An O atom (bonded to 2 In and 1 Zn; 3.20 Å from the defect) at an O vacancy (charge 0; the missing O was bonded to 4 In; nearest metals In at 2.0 Å, In at 2.1 Å, In at 2.5 Å, In at 2.5 Å and Ga at 3.5 Å) in amorphous InGaZnO4 of low density (5.53 g/cm³) was studied in DFT-r2SCAN (remark: such values missed their lab check; a learned potential made the glass), where its ¹⁷O NMR quadrupolar coupling parameter C_Q equals 4.91 MHz and its quadrupolar asymmetry parameter η_Q equals 0.25.